Computed values

r²SCAN shifted to the HSE06 gap gives La2AgP2O (space group C2/m) a theoretical absorption onset energy minus bandgap of 0.40 eV, a lowest photon energy with direct absorption coefficient α_dir ≥ 10 μm⁻¹ of 1.97 eV, an optical absorption coefficient for vertical transitions at a wavelength of 589 nm of 18 per μm and a η_max of an ideal 0.5 μm thick solar cell (direct transitions only) of 14.8 %. r²SCAN+rVV10 shifted to the HSE06 gap predicts that BaMg2Sb2 (space group I4/mmm) has a theoretical absorption onset energy minus bandgap of 0.68 eV, a lowest photon energy with direct absorption coefficient α_dir ≥ 10 μm⁻¹ of 2.23 eV, an optical absorption coefficient for vertical transitions at a wavelength of 589 nm of 5.0 per μm and a η_max of an ideal 0.5 μm thick solar cell (direct transitions only) of 15.0 %. r²SCAN shifted to the HSE06 gap predicts that K4RuO5 (space group C2) has a theoretical absorption onset energy minus bandgap of 0.03 eV, a lowest photon energy with direct absorption coefficient α_dir ≥ 10 μm⁻¹ of 3.68 eV, an optical absorption coefficient for vertical transitions at a wavelength of 589 nm of 0.00 per μm and a η_max of an ideal 0.5 μm thick solar cell (direct transitions only) of 7.4 %. r²SCAN shifted to the HSE06 gap gives Ca2Cu2HfS5 (space group C2/m) a theoretical absorption onset energy minus bandgap of 0.24 eV, a lowest photon energy with direct absorption coefficient α_dir ≥ 10 μm⁻¹ of 2.95 eV, an optical absorption coefficient for vertical transitions at a wavelength of 589 nm of 4.2 per μm and a η_max of an ideal 0.5 μm thick solar cell (direct transitions only) of 22.7 %. r²SCAN shifted to the HSE06 gap + spin-orbit coupling predicts that AgAu3S2 (space group R-3m) has a theoretical absorption onset energy minus bandgap of 0.04 eV, a lowest photon energy with direct absorption coefficient α_dir ≥ 10 μm⁻¹ of 2.63 eV, an optical absorption coefficient for vertical transitions at a wavelength of 589 nm of 1.6 per μm and a η_max of an ideal 0.5 μm thick solar cell (direct transitions only) of 20.9 %. r²SCAN+rVV10 shifted to the HSE06 gap predicts that Ba2PrInSe5 (space group Cmc21) (remark: 4f levels left out) has a theoretical absorption onset energy minus bandgap of 0.16 eV, a lowest photon energy with direct absorption coefficient α_dir ≥ 10 μm⁻¹ of 3.28 eV, an optical absorption coefficient for vertical transitions at a wavelength of 589 nm of 1.5 per μm and a η_max of an ideal 0.5 μm thick solar cell (direct transitions only) of 20.3 %. r²SCAN+rVV10 shifted to the HSE06 gap predicts that Tl2LaYSe4 (space group P2/m) has a theoretical absorption onset energy minus bandgap of 0.97 eV, a lowest photon energy with direct absorption coefficient α_dir ≥ 10 μm⁻¹ of 3.43 eV, an optical absorption coefficient for vertical transitions at a wavelength of 589 nm of 0.018 per μm and a η_max of an ideal 0.5 μm thick solar cell (direct transitions only) of 5.6 %. r²SCAN+U shifted to the HSE06 gap predicts that CoV3O8 (space group P1) has a theoretical absorption onset energy minus bandgap of 0.00 eV, a lowest photon energy with direct absorption coefficient α_dir ≥ 10 μm⁻¹ of 2.62 eV, an optical absorption coefficient for vertical transitions at a wavelength of 589 nm of 0.00 per μm and a η_max of an ideal 0.5 μm thick solar cell (direct transitions only) of 18.9 %.